When cleavage along a (111) plane doped with Fe at Co sites in CoSi₂ (Fm-3m) (CaF2-type structure, Fe areal density 2.05 nm⁻² or 1 per 4 in-plane primitive cells, neutral supercell, cut between layers spaced 1.53 Å, Si outermost on both faces) is calculated with PBEsol on rescaled r2SCAN geometries (remark: not checked against measurements; may be of another magnetic state), the change in the relaxed work of separation per Fe atom (its segregation energy from the crystal to the new surface, negative if it embrittles) is 0.01 eV, the relative change in the relaxed work of separation (from the pure crystal's) is 0.1 % and the relaxed work of separation (both faces together) is 3.42 J/m².